Calculated properties

* PtSc2O4 (space group Cmce), no spin: r²SCAN calculated density 6.69 g/cc, cohesion energy 6.39 eV atom⁻¹
* KAg2F6 (space group P4/m): r²SCAN calculated density 4.07 g/cc, cohesion energy 3.02 eV atom⁻¹, density of states at the Fermi level 0.174 per eV per atom